## Y4HfC5 [I4/m, #87]
DFT-r2SCAN results
formation energy: -0.36 eV/atom